DFT results

| Formula | Case | Functional | Net magnetic moment [μB per atom] |
|---|---|---|---|
| FePt2 | (10-10)-cut slab, ~13 Å thick, outermost Fe replaced by Mn | HISS | 1.51 |